Compound  Theory  Mass density [g/cc]  Energy above the lowest-energy combination of other phases [meV atom⁻¹]  Atomization energy per atom [eV/atom]  measured
kesterite-type CZGS  r2SCAN  4.41  -6  3.69  Cu2ZnGeS4 (orthorhombic wurtz-stannite, Pmn21): density = 4.35 g/cm³ (calculated from X-ray cell)